Simulation summary

crystal & symmetry & system & functional & quadrupole coupling eQVzz/h of ¹⁷O [MHz] & net spin on the atom (in its Voronoi cell) [electrons] \\
\hline
monoclinic HfO2 & No. 14 & gold at the hafnium position (Au_Hf), charge -2, spin 1/2, about C1 symmetry, nucleus: O with 2 Hf at 1.99 to 2.06 Å and 1 Au at 2.08 Å, 2.08 Å from the atom with the most spin & r2SCAN on HSE06 geometries & -3.65 & 0.117 \\